Compound; Case; Functional; Remark; Result
amorphous indium gallium zinc oxide with an atomic ratio of In:Ga:Zn = 5:1:3; "In atom (neighbours O at 2.17, 2.19, 2.23, 2.25 and 2.35 Å; H at 1.82 Å; nearest metal Zn at 3.08 Å; 1.82 Å from the defect) at an O vacancy holding two H (charge 0; as two H on metals; the missing O was bonded to 2 In and 1 Zn; nearest metals In at 2.1 Å, In at 2.1 Å, Zn at 2.2 Å, In at 3.2 Å and Zn at 3.2 Å)"; HSE06 ΔSCF on r2SCAN geometries; "not checked against measurements; a learned potential made the glass"; In 3d binding energy relative to the average for indium in the defect-free film 0.06 eV
low-density non-crystalline InGaZnO4 (mass density 4.75 g/cm³); "In atom (with a share of the trapped electrons; neighbours O at 2.16, 2.19 and 2.23 Å; nearest metal Zn at 2.62 Å; 1.71 Å from the defect) at an O vacancy holding one H (charge -1; as H on metal; the missing O was bonded to 1 In, 1 Ga and 1 Zn; nearest metals In at 1.7 Å, Zn at 1.8 Å, Ga at 2.3 Å, In at 3.7 Å and In at 4.2 Å)"; LAK ΔSCF on r2SCAN geometries; "not checked against measurements; a learned potential made the glass; metals trap two of the electrons, and in HSE06 such forms are almost never as stable as charge +1; without the cell's charged background, about 0.2 eV higher per unit of positive charge"; In 3d binding energy relative to the average for indium in the defect-free film -0.35 eV
bixbyite indium oxide; substitutional Te impurity at the O site, charge 0, atom: In with 5 O at 2.05 to 2.57 Å and 1 Te at 2.52 Å, 2.5 Å from the defect; r2SCAN ΔSCF; such values missed their lab check, which had only other elements; "ΔE_B(In 3d) relative to the same site in the perfect lattice 0.16 eV; In 3d core-level binding energy shift relative to the average over In sites in the perfect crystal 0.17 eV; initial-state In 3d binding-energy shift with respect to the corresponding site in the pristine crystal 0.51 eV; final-state contribution to the In 3d core-level shift relative to the same site in the perfect crystal -0.35 eV"
amorphous indium gallium zinc oxide with an atomic ratio of In:Ga:Zn = 4:2:3; "In atom (with a share of the trapped electrons; neighbours O at 2.08, 2.13 and 2.17 Å; nearest metal In at 2.84 Å; 1.72 Å from the defect) at an O vacancy (charge 0; the missing O was bonded to 2 In and 2 Zn; nearest metals In at 1.7 Å, In at 2.2 Å, Zn at 2.2 Å, Zn at 2.6 Å and In at 3.4 Å)"; HSE06 ΔSCF on r2SCAN geometries; "not checked against measurements; a learned potential made the glass"; In 3d binding energy relative to the average for indium in the defect-free film -0.30 eV
amorphous indium gallium zinc oxide with an atomic ratio of In:Ga:Zn = 5:1:6; "In atom (with a share of the trapped electrons; neighbours O at 2.10, 2.16 and 2.23 Å; nearest metal Zn at 2.56 Å; 3.57 Å from the defect) at interstitial H (charge -1; as a hydroxyl; nearest metals In at 2.2 Å, Zn at 2.4 Å, Zn at 2.5 Å, In at 2.5 Å and In at 2.9 Å)"; r2SCAN ΔSCF; "not checked against measurements; a learned potential made the glass; metals trap two of the electrons, and in HSE06 such forms are almost never as stable as charge +1; includes a lasting rearrangement of the glass; without the cell's charged background, about 0.2 eV higher per unit of positive charge"; In 3d binding energy relative to the average for indium in the defect-free film -0.42 eV
a-InGaO (In:Ga = 2:1); "In atom (neighbours O at 2.06, 2.10, 2.12 and 2.15 Å; H at 1.88 Å; nearest metal Ga at 3.18 Å; 1.88 Å from the defect) at interstitial H (charge -1; as H on metal; nearest metals In at 1.9 Å, In at 1.9 Å, In at 2.8 Å, In at 3.0 Å and In at 3.3 Å)"; LAK ΔSCF on r2SCAN geometries; "not checked against measurements; a learned potential made the glass; usually not the lowest form at this charge; includes a lasting rearrangement of the glass; without the cell's charged background, about 0.2 eV higher per unit of positive charge"; In 3d binding energy relative to the average for indium in the defect-free film -0.20 eV
amorphous indium gallium zinc oxide with an atomic ratio of In:Ga:Zn = 2:1:1; "In atom (neighbours O at 2.10, 2.12, 2.12, 2.23, 2.42 and 2.52 Å; nearest metal Zn at 3.27 Å; 3.18 Å from the defect) at interstitial H (charge +1; as a hydroxyl; nearest metals Zn at 2.5 Å, In at 2.7 Å, In at 2.8 Å, In at 3.2 Å and In at 3.2 Å)"; HSE06 ΔSCF on r2SCAN geometries; "not checked against measurements; a learned potential made the glass; without the cell's charged background, about 0.2 eV higher per unit of positive charge"; In 3d binding energy relative to the average for indium in the defect-free film -0.01 eV
amorphous indium gallium zinc oxide with an atomic ratio of In:Ga:Zn = 10:1:1; "In atom (with a share of the trapped electrons; neighbours O at 2.15, 2.21, 2.24, 2.27 and 2.42 Å; nearest metal In at 3.20 Å; 1.81 Å from the defect) at an O vacancy (charge 0; the missing O was bonded to 3 In; nearest metals In at 1.8 Å, In at 1.8 Å, In at 3.0 Å, In at 3.2 Å and In at 3.5 Å)"; HSE06 ΔSCF on r2SCAN geometries; "not checked against measurements; a learned potential made the glass"; In 3d binding energy relative to the average for indium in the defect-free film -0.27 eV
a-InZnO (In:Zn = 5:1); "In atom (with a share of the trapped electrons; neighbours O at 2.13, 2.28 and 2.31 Å; nearest metal In at 3.19 Å; 3.54 Å from the defect) at interstitial H (charge -1; as a hydroxyl; nearest metals Zn at 2.4 Å, Zn at 2.5 Å, In at 2.7 Å, In at 2.7 Å and In at 3.5 Å)"; r2SCAN ΔSCF; "not checked against measurements; a learned potential made the glass; it may ionize in a larger cell; metals trap two of the electrons, and in HSE06 such forms are almost never as stable as charge +1; includes a lasting rearrangement of the glass; without the cell's charged background, about 0.2 eV higher per unit of positive charge"; In 3d binding energy relative to the average for indium in the defect-free film -0.43 eV
amorphous In-Ga-Zn oxide (In:Ga:Zn = 1:1:2); "In atom (with a share of the trapped electrons; neighbours O at 2.16, 2.23, 2.34 and 2.62 Å; nearest metal Zn at 2.73 Å; 3.13 Å from the defect) at interstitial H (charge -1; as a hydroxyl; nearest metals Zn at 2.4 Å, Ga at 2.6 Å, Ga at 2.7 Å, Zn at 3.0 Å and Ga at 3.0 Å)"; LAK ΔSCF on r2SCAN geometries; "not checked against measurements; a learned potential made the glass; metals trap two of the electrons, and in HSE06 such forms are almost never as stable as charge +1; without the cell's charged background, about 0.2 eV higher per unit of positive charge"; In 3d binding energy relative to the average for indium in the defect-free film -0.19 eV
amorphous In-Zn oxide (In:Zn = 1:1); "In atom (with a share of the trapped electrons; neighbours O at 2.16, 2.17 and 2.17 Å; nearest metal In at 2.93 Å; 3.91 Å from the defect) at interstitial H (charge -1; as a hydroxyl; nearest metals Zn at 2.5 Å, Zn at 2.5 Å, Zn at 2.6 Å, In at 2.6 Å and In at 2.6 Å)"; HSE06 ΔSCF on r2SCAN geometries; "not checked against measurements; a learned potential made the glass; metals trap two of the electrons, and in HSE06 such forms are almost never as stable as charge +1; without the cell's charged background, about 0.2 eV higher per unit of positive charge"; In 3d binding energy relative to the average for indium in the defect-free film -0.13 eV
amorphous In-Ga-Zn oxide (In:Ga:Zn = 1:2:1); "In atom (neighbours O at 2.06, 2.09, 2.12, 2.17 and 2.37 Å; nearest metal Zn at 2.86 Å; 3.92 Å from the defect) at an O vacancy (charge +2; the missing O was bonded to 1 In and 2 Ga; nearest metals In at 1.8 Å, Ga at 1.9 Å, Ga at 2.2 Å, Ga at 3.5 Å and Zn at 3.7 Å)"; HSE06 ΔSCF on r2SCAN geometries; "not checked against measurements; a learned potential made the glass; includes a lasting rearrangement of the glass; without the cell's charged background, about 0.2 eV higher per unit of positive charge"; In 3d binding energy relative to the average for indium in the defect-free film -0.15 eV
amorphous In3GaZn2O8 capped with amorphous HfO2; "In atom (bonded to 4 O at 2.04 to 2.12 Å; 6.2 Å into the amorphous In3GaZn2O8 from the interface) in a stack"; r2SCAN ΔSCF on HSE06 geometries; "atoms' shifts narrowly missed their lab check; one small model of the interface"; In 3d BE shift (reference: mean peak position inside the amorphous In3GaZn2O8 film) -0.13 eV
amorphous indium gallium zinc oxide with an atomic ratio of In:Ga:Zn = 3:1:1; "In atom (neighbours O at 2.07, 2.16, 2.17 and 2.19 Å; H at 1.85 Å; nearest metal In at 3.13 Å; 1.85 Å from the defect) at an O vacancy holding two H (charge 0; as two H on metals; the missing O was bonded to 3 In; nearest metals In at 2.0 Å, In at 2.2 Å, In at 2.5 Å, Zn at 2.6 Å and In at 3.6 Å)"; LAK ΔSCF on r2SCAN geometries; "not checked against measurements; a learned potential made the glass"; In 3d binding energy relative to the average for indium in the defect-free film 0.46 eV
amorphous In-Ga-Zn oxide (In:Ga:Zn = 3:2:1); "In atom (neighbours O at 2.14, 2.16, 2.16, 2.18 and 2.24 Å; nearest metal Ga at 3.12 Å; 2.05 Å from the defect) at an O vacancy (charge +2; the missing O was bonded to 2 In and 1 Ga; nearest metals In at 2.0 Å, In at 2.4 Å, Ga at 2.6 Å, Ga at 3.0 Å and Ga at 3.4 Å)"; HSE06 ΔSCF on r2SCAN geometries; "not checked against measurements; a learned potential made the glass; without the cell's charged background, about 0.2 eV higher per unit of positive charge"; In 3d binding energy relative to the average for indium in the defect-free film 0.43 eV